Relaxed structures from a DFT study of interstitial Ni at the Ga core of the perfect 60° dislocation in GaAs (F-43m)

They can include metastable forms and reference structures, such as a clean host or a free molecule. Learned potentials proposed many of the starting structures, and made any amorphous part.

The defect in the dipole's cell (As288Ga288Ni), relaxed in r2SCAN:
577
Lattice="18.9511 -19.7375 -0.8986 22.6495 19.7375 0.508 0 0 16.0337" pbc="T T T"
As 24.824 -0.405 -0.247
Ga 25.223 -2.824 -0.112
Ni 26.741 -4.554 -0.004
As 22.95 -3.698 -0.013
Ga 18.322 -2.879 -0.006
Ga 23.195 -6.159 0.138
As 16.09 -3.755 0.083
As 20.649 -16.86 0.211
Ga 23.029 -16.025 0.208
As 23.192 -13.557 0.238
As 25.596 -10.269 0.233
Ga 20.927 -9.45 0.225
As 20.883 -6.988 0.164
As 27.981 -6.872 0.247
Ga 16.266 -6.195 0.223
As 30.36 -3.425 0.196
Ga 16.127 -16.035 0.27
As 16.278 -13.58 0.328
Ga 25.557 -12.765 0.254
Ga 18.582 -12.74 0.268
As 18.624 -10.284 0.268
Ga 27.937 -9.433 0.275
Ga 30.329 -5.977 0.292
Ga 14.069 -9.48 0.387
As 14.01 -7.059 0.391
Ga 11.642 -3.019 0.416
As 11.137 -0.644 0.385
As 11.785 -10.289 0.512
Ga 32.888 -2.735 0.499
Ga 9.475 -6.37 0.622
As 7.162 -7.05 0.726
As 9.469 -3.987 0.745
As 40.431 -0.436 0.666
As 33.508 -0.314 0.739
Ga 35.918 0.448 0.697
As 36.465 2.87 0.84
Ga 5.17 -2.857 0.877
Ga 1.201 0.442 1.05
Ga 32.141 3.968 1.009
Ga 34.446 7.043 0.962
As 5.71 -0.44 1.074
Ga 8.135 0.33 1.067
As 8.824 2.743 1.139
As 29.905 3.105 1.142
As 32.132 6.357 1.062
Ga 27.563 7.075 1.242
Ga 29.815 10.28 1.165
Ga 11.357 3.45 1.267
As 11.318 6.002 1.254
Ga 13.653 6.924 1.33
As 13.661 9.447 1.282
As 27.523 9.494 1.259
Ga 25.334 13.588 1.342
Ga 25.447 3.741 1.412
As 18.405 6.154 1.409
As 25.315 6.186 1.354
Ga 20.711 6.984 1.404
As 20.671 9.444 1.379
Ga 16.006 10.274 1.354
Ga 22.975 10.281 1.353
As 23.03 12.737 1.383
As 16.072 12.762 1.361
Ga 18.431 13.559 1.401
As 25.504 16.04 1.421
As 14.443 -0.544 1.543
As 16.251 2.836 1.462
As 23.21 2.861 1.5
Ga 18.552 3.688 1.49
As 18.629 16.023 1.462
Ga 21.002 16.864 1.468
As 21.355 -0.435 1.743
Ga 16.67 0.387 1.665
Ga 23.612 0.422 1.726
As 28.28 -0.379 1.777
As 19.5 -3.718 2.022
Ga 21.766 -2.874 1.976
Ga 14.927 -2.929 2.071
Ga 30.267 0.898 2.067
Ga 19.54 -16.023 2.224
Ga 22.041 -12.735 2.243
As 22.092 -10.27 2.231
Ga 24.42 -9.451 2.233
As 17.42 -7.014 2.227
As 24.397 -6.977 2.167
Ga 19.698 -6.173 2.157
As 26.712 -3.715 2.163
Ga 29.01 -2.789 2.164
As 17.204 -16.883 2.261
As 19.712 -13.565 2.264
Ga 15.183 -12.729 2.347
As 29.118 -10.309 2.298
Ga 17.483 -9.46 2.277
As 31.496 -6.884 2.324
Ga 26.737 -6.174 2.274
As 15.199 -10.295 2.376
Ga 12.87 -6.265 2.413
As 12.746 -3.852 2.399
Ga 10.639 -9.521 2.54
Ga 33.87 -6.117 2.465
As 34.029 -3.633 2.512
As 10.613 -7.123 2.598
Ga 36.46 -2.861 2.573
As 36.975 -0.43 2.689
Ga 39.357 0.421 2.679
Ga 6.074 -6.208 2.755
Ga 8.459 -3.095 2.791
Ga 32.572 0.729 2.788
As 6.158 -3.777 2.855
Ga 35.465 3.789 2.864
As 35.541 6.211 2.945
As 2.273 -0.415 3.048
As 33.174 3.085 2.982
As 9.047 -0.728 3.094
Ga 4.651 0.437 3.077
As 5.208 2.864 3.108
Ga 7.655 3.621 3.138
Ga 30.997 7.115 3.089
As 30.965 9.516 3.147
Ga 28.763 3.901 3.163
As 7.763 6.114 3.164
As 28.719 6.308 3.227
Ga 10.142 6.895 3.234
As 12.667 2.705 3.308
As 24.114 9.455 3.349
Ga 12.492 10.323 3.265
Ga 26.395 10.305 3.279
As 26.427 12.741 3.329
Ga 13.144 0.234 3.425
As 26.599 2.909 3.421
Ga 14.986 3.637 3.423
As 14.879 6.124 3.357
As 21.883 6.16 3.412
Ga 17.206 6.968 3.4
Ga 24.162 7.006 3.362
As 17.182 9.445 3.366
Ga 19.511 10.265 3.383
As 19.576 12.73 3.402
Ga 21.905 13.565 3.397
Ga 24.435 16.89 3.441
As 19.764 2.861 3.519
Ga 22.038 3.704 3.489
As 22.101 16.022 3.462
As 17.894 -0.444 3.716
Ga 20.153 0.414 3.709
Ga 27.048 0.491 3.719
As 24.823 -0.433 3.767
As 22.999 -3.717 4.001
Ga 18.325 -2.879 4.005
Ga 25.295 -2.873 4.011
Ga 23.179 -6.181 4.149
As 16.092 -3.755 4.093
As 20.648 -16.86 4.22
Ga 23.028 -16.026 4.217
As 23.192 -13.559 4.246
As 25.612 -10.276 4.244
Ga 20.926 -9.454 4.233
As 20.871 -6.994 4.171
Ga 16.267 -6.194 4.231
As 30.385 -3.438 4.229
Ga 16.127 -16.035 4.279
As 16.278 -13.581 4.337
Ga 25.556 -12.767 4.263
Ga 18.582 -12.741 4.276
As 18.623 -10.286 4.276
Ga 27.967 -9.462 4.306
As 27.993 -6.959 4.27
Ga 30.324 -5.998 4.303
Ga 14.069 -9.48 4.395
As 14.011 -7.058 4.399
Ga 11.641 -3.018 4.424
As 11.136 -0.643 4.392
As 11.785 -10.288 4.521
Ga 32.901 -2.742 4.52
Ga 9.474 -6.37 4.63
As 7.162 -7.05 4.734
As 40.43 -0.436 4.675
As 33.51 -0.316 4.749
Ga 35.918 0.447 4.705
As 9.468 -3.987 4.753
As 36.464 2.869 4.848
Ga 5.17 -2.856 4.885
Ga 32.14 3.97 5.017
Ga 34.446 7.044 4.97
As 5.709 -0.44 5.083
Ga 8.134 0.331 5.076
Ga 1.201 0.442 5.058
As 8.823 2.744 5.148
As 32.133 6.359 5.07
As 29.904 3.11 5.152
Ga 27.564 7.074 5.249
Ga 29.815 10.28 5.173
Ga 11.357 3.451 5.274
As 11.316 6.004 5.261
Ga 13.652 6.923 5.338
As 13.659 9.445 5.29
As 27.523 9.494 5.267
Ga 25.447 3.741 5.418
As 18.405 6.154 5.417
As 25.315 6.186 5.361
Ga 20.711 6.984 5.411
As 20.671 9.444 5.386
Ga 16.005 10.272 5.362
Ga 22.975 10.281 5.361
As 23.031 12.737 5.391
As 16.073 12.761 5.372
Ga 18.432 13.558 5.411
Ga 25.334 13.588 5.35
As 25.505 16.04 5.429
As 16.25 2.836 5.47
As 23.21 2.861 5.508
Ga 18.552 3.688 5.498
As 18.629 16.022 5.471
Ga 21.002 16.864 5.477
As 14.442 -0.543 5.55
Ga 16.67 0.388 5.672
Ga 23.618 0.421 5.73
As 21.362 -0.44 5.75
As 28.276 -0.361 5.781
As 19.516 -3.716 6.027
Ga 21.792 -2.882 5.984
As 26.607 -3.66 6.054
Ga 14.925 -2.929 6.078
Ga 28.956 -2.773 6.133
Ga 30.272 0.902 6.07
Ga 19.541 -16.022 6.232
As 22.095 -10.268 6.239
Ga 24.426 -9.454 6.236
As 17.419 -7.014 6.236
As 24.393 -6.977 6.171
Ga 19.697 -6.171 6.167
Ga 26.723 -6.141 6.213
As 17.204 -16.882 6.269
As 19.712 -13.564 6.272
Ga 22.042 -12.734 6.251
As 29.128 -10.335 6.323
Ga 17.484 -9.46 6.285
As 31.49 -6.893 6.337
Ga 15.183 -12.729 6.355
As 15.2 -10.295 6.384
Ga 12.869 -6.264 6.42
As 12.744 -3.852 6.407
Ga 10.639 -9.521 6.548
Ga 33.866 -6.124 6.475
As 34.034 -3.639 6.527
As 10.612 -7.123 6.606
Ga 36.465 -2.862 6.585
As 36.976 -0.43 6.698
Ga 39.357 0.422 6.688
Ga 6.075 -6.208 6.763
Ga 8.458 -3.095 6.799
Ga 32.574 0.731 6.794
As 6.157 -3.777 6.863
Ga 35.465 3.79 6.872
As 33.174 3.087 6.99
As 35.541 6.212 6.953
As 9.046 -0.728 7.102
As 2.273 -0.415 7.056
Ga 4.651 0.436 7.085
As 5.207 2.863 7.117
Ga 7.655 3.619 7.147
Ga 30.997 7.116 7.097
Ga 28.762 3.904 7.173
As 7.762 6.11 7.173
As 28.719 6.311 7.236
As 30.965 9.517 7.155
As 12.667 2.705 7.316
Ga 10.144 6.879 7.253
Ga 12.494 10.313 7.278
Ga 26.395 10.305 7.287
As 26.427 12.741 7.337
Ga 13.143 0.234 7.432
As 26.599 2.914 7.43
Ga 14.986 3.637 7.431
As 14.879 6.123 7.366
As 21.882 6.162 7.419
Ga 17.206 6.967 7.408
Ga 24.162 7.006 7.369
As 17.182 9.444 7.374
As 24.114 9.455 7.357
Ga 19.511 10.264 7.391
As 19.578 12.729 7.411
Ga 21.906 13.564 7.406
Ga 24.436 16.889 7.449
As 19.764 2.859 7.525
Ga 22.036 3.708 7.494
As 22.103 16.022 7.47
As 17.894 -0.444 7.722
Ga 20.153 0.412 7.712
Ga 27.042 0.497 7.73
As 24.821 -0.432 7.777
As 23.016 -3.706 8.017
Ga 18.328 -2.879 8.006
Ga 25.325 -2.87 8.012
As 16.094 -3.754 8.098
As 20.649 -16.86 8.228
Ga 23.028 -16.026 8.225
Ga 20.929 -9.452 8.24
As 20.874 -6.991 8.179
As 27.96 -6.921 8.246
Ga 16.264 -6.194 8.238
Ga 23.181 -6.17 8.155
As 30.34 -3.436 8.213
Ga 16.127 -16.035 8.287
As 16.278 -13.581 8.345
As 23.192 -13.559 8.255
Ga 25.556 -12.767 8.271
Ga 18.582 -12.741 8.284
As 18.625 -10.285 8.284
As 25.609 -10.275 8.251
Ga 27.956 -9.442 8.299
Ga 30.303 -5.993 8.303
Ga 14.069 -9.48 8.403
As 14.009 -7.058 8.406
Ga 11.639 -3.018 8.431
As 11.136 -0.643 8.4
As 11.785 -10.288 8.529
Ga 32.886 -2.738 8.517
Ga 9.474 -6.369 8.638
As 7.162 -7.05 8.743
As 40.432 -0.436 8.683
Ga 35.918 0.446 8.713
As 9.467 -3.987 8.761
As 33.505 -0.315 8.756
Ga 5.17 -2.857 8.894
As 36.464 2.869 8.856
Ga 32.14 3.972 9.025
Ga 34.446 7.044 8.979
As 5.709 -0.441 9.091
Ga 8.134 0.329 9.085
Ga 1.202 0.442 9.066
As 32.133 6.36 9.078
As 8.824 2.741 9.156
As 29.905 3.111 9.16
Ga 29.815 10.281 9.182
Ga 11.359 3.445 9.285
As 11.319 5.994 9.275
Ga 13.653 6.92 9.349
Ga 27.563 7.076 9.257
As 13.663 9.442 9.302
As 27.523 9.496 9.275
Ga 25.446 3.744 9.428
As 18.405 6.153 9.425
As 25.315 6.188 9.37
Ga 20.711 6.983 9.42
As 20.671 9.444 9.395
Ga 16.007 10.27 9.372
Ga 22.976 10.28 9.37
As 23.031 12.736 9.4
As 16.073 12.757 9.381
Ga 18.432 13.556 9.419
Ga 25.334 13.588 9.359
As 25.505 16.04 9.438
As 16.25 2.836 9.477
As 23.207 2.87 9.513
Ga 18.552 3.688 9.504
As 18.635 16.02 9.479
Ga 21.006 16.864 9.485
As 14.441 -0.543 9.558
Ga 16.669 0.387 9.679
Ga 23.609 0.435 9.729
As 21.357 -0.437 9.757
As 28.275 -0.356 9.79
As 19.507 -3.716 10.031
Ga 21.779 -2.879 9.982
As 26.6 -3.651 10.068
Ga 14.924 -2.929 10.082
Ga 28.953 -2.766 10.144
Ga 30.272 0.905 10.084
Ga 19.541 -16.023 10.241
As 22.094 -10.268 10.247
Ga 24.424 -9.454 10.243
As 17.415 -7.014 10.242
As 24.39 -6.976 10.176
Ga 19.691 -6.171 10.17
Ga 26.717 -6.133 10.224
As 17.204 -16.883 10.277
As 19.712 -13.564 10.281
Ga 22.042 -12.734 10.259
As 29.122 -10.323 10.318
Ga 17.482 -9.46 10.292
As 31.481 -6.886 10.337
Ga 15.183 -12.729 10.363
As 15.199 -10.295 10.392
Ga 12.869 -6.264 10.429
As 12.744 -3.852 10.413
Ga 33.861 -6.122 10.478
As 34.032 -3.637 10.522
Ga 10.64 -9.52 10.556
As 10.613 -7.122 10.615
Ga 36.465 -2.862 10.586
As 36.976 -0.43 10.705
Ga 39.358 0.422 10.696
Ga 6.075 -6.208 10.772
Ga 8.459 -3.095 10.808
Ga 32.575 0.732 10.805
As 6.158 -3.777 10.873
Ga 35.466 3.79 10.88
As 33.174 3.088 10.998
As 35.541 6.212 10.961
As 9.047 -0.728 11.111
As 2.273 -0.415 11.065
Ga 4.651 0.436 11.094
As 5.207 2.863 11.125
Ga 30.998 7.117 11.106
Ga 7.655 3.619 11.155
Ga 28.762 3.907 11.18
As 7.762 6.111 11.181
As 28.719 6.313 11.244
As 30.965 9.518 11.163
As 12.668 2.704 11.327
Ga 10.142 6.886 11.255
Ga 12.49 10.319 11.283
Ga 26.395 10.305 11.296
As 26.427 12.741 11.346
Ga 13.145 0.234 11.443
As 26.599 2.915 11.439
Ga 14.987 3.636 11.44
As 14.88 6.122 11.376
As 21.883 6.162 11.429
Ga 17.207 6.966 11.417
Ga 24.163 7.006 11.379
As 17.183 9.443 11.384
As 24.114 9.455 11.366
Ga 19.512 10.263 11.401
As 19.578 12.729 11.42
Ga 21.906 13.564 11.414
As 19.762 2.861 11.534
Ga 22.036 3.708 11.504
As 22.103 16.022 11.48
Ga 24.437 16.889 11.459
As 17.891 -0.443 11.73
Ga 20.149 0.415 11.719
Ga 27.045 0.499 11.741
As 24.81 -0.407 11.776
As 22.972 -3.716 12.027
Ga 18.318 -2.878 12.01
Ga 25.246 -2.844 11.967
As 16.087 -3.755 12.103
As 20.648 -16.86 12.237
Ga 23.028 -16.026 12.233
Ga 20.923 -9.456 12.247
As 20.86 -6.995 12.184
As 27.97 -6.926 12.249
Ga 16.267 -6.194 12.247
Ga 23.164 -6.182 12.154
As 30.372 -3.426 12.208
Ga 16.127 -16.035 12.295
As 23.191 -13.559 12.263
Ga 25.556 -12.767 12.278
Ga 18.58 -12.742 12.292
As 18.62 -10.287 12.292
As 25.61 -10.276 12.257
Ga 27.959 -9.443 12.302
Ga 30.313 -5.983 12.313
As 16.277 -13.581 12.353
Ga 14.07 -9.479 12.412
As 14.011 -7.058 12.416
Ga 11.642 -3.019 12.44
As 11.137 -0.644 12.408
As 11.786 -10.286 12.537
Ga 32.9 -2.738 12.518
Ga 9.474 -6.37 12.647
As 40.43 -0.436 12.691
Ga 35.92 0.447 12.721
As 7.162 -7.05 12.752
As 9.468 -3.987 12.77
As 33.511 -0.315 12.763
Ga 5.171 -2.857 12.903
As 36.465 2.87 12.864
Ga 32.145 3.976 13.034
Ga 34.448 7.046 12.987
As 5.709 -0.44 13.1
Ga 8.134 0.33 13.093
Ga 1.201 0.442 13.075
As 32.135 6.364 13.087
As 8.824 2.743 13.165
As 29.908 3.121 13.167
Ga 29.815 10.28 13.191
Ga 11.358 3.451 13.293
As 11.316 6.004 13.282
Ga 27.563 7.075 13.267
As 13.659 9.446 13.308
As 27.523 9.495 13.284
Ga 25.448 3.741 13.439
As 18.406 6.153 13.434
As 25.315 6.186 13.379
Ga 13.652 6.924 13.356
Ga 20.712 6.983 13.429
As 20.672 9.444 13.405
Ga 16.005 10.272 13.379
Ga 22.976 10.28 13.379
As 23.031 12.737 13.409
As 16.071 12.76 13.386
Ga 18.431 13.558 13.426
Ga 25.334 13.588 13.367
As 25.505 16.04 13.447
As 16.251 2.836 13.487
As 23.208 2.869 13.525
Ga 18.552 3.688 13.515
As 18.629 16.022 13.486
Ga 21.002 16.864 13.493
As 14.442 -0.544 13.568
Ga 16.67 0.387 13.689
Ga 23.605 0.433 13.742
As 21.351 -0.433 13.765
As 28.287 -0.346 13.797
As 26.667 -3.636 13.91
As 19.485 -3.72 14.036
Ga 21.746 -2.874 13.994
Ga 14.927 -2.929 14.094
Ga 28.989 -2.754 14.131
Ga 30.277 0.919 14.091
Ga 19.539 -16.024 14.249
Ga 24.411 -9.463 14.245
As 24.364 -6.992 14.172
Ga 19.697 -6.173 14.187
Ga 26.677 -6.147 14.177
As 17.203 -16.883 14.286
As 19.709 -13.567 14.289
Ga 22.038 -12.739 14.267
As 22.084 -10.275 14.255
As 29.12 -10.309 14.33
Ga 17.483 -9.46 14.303
As 17.419 -7.015 14.253
As 31.488 -6.882 14.346
Ga 15.184 -12.729 14.372
As 15.199 -10.295 14.401
Ga 12.87 -6.265 14.438
As 12.745 -3.852 14.423
Ga 33.866 -6.118 14.486
As 34.029 -3.633 14.535
Ga 10.64 -9.521 14.565
As 10.613 -7.123 14.624
Ga 36.461 -2.861 14.597
As 36.975 -0.43 14.715
Ga 39.356 0.421 14.705
Ga 6.075 -6.208 14.781
Ga 8.46 -3.095 14.816
Ga 32.578 0.732 14.811
As 6.159 -3.777 14.881
Ga 35.467 3.791 14.889
As 33.177 3.089 15.006
As 35.542 6.213 14.97
As 9.048 -0.728 15.119
As 2.273 -0.415 15.073
Ga 4.651 0.437 15.102
As 5.207 2.864 15.134
Ga 30.998 7.116 15.115
Ga 7.655 3.621 15.164
Ga 28.763 3.905 15.191
As 7.763 6.114 15.189
As 30.965 9.517 15.173
As 12.668 2.705 15.334
As 28.719 6.312 15.253
Ga 10.142 6.894 15.267
Ga 12.492 10.324 15.292
Ga 26.395 10.305 15.305
As 26.601 2.909 15.449
Ga 14.987 3.637 15.449
As 14.879 6.124 15.383
As 21.883 6.162 15.438
Ga 17.207 6.967 15.425
Ga 24.162 7.006 15.388
As 17.182 9.445 15.391
As 24.115 9.455 15.375
Ga 19.511 10.265 15.409
As 19.576 12.73 15.427
As 26.427 12.741 15.355
Ga 21.905 13.564 15.422
Ga 13.144 0.234 15.451
As 19.763 2.861 15.544
Ga 22.037 3.706 15.516
As 22.101 16.022 15.487
Ga 24.435 16.889 15.467
As 17.892 -0.444 15.741
Ga 20.149 0.416 15.732
Ga 27.063 0.492 15.754
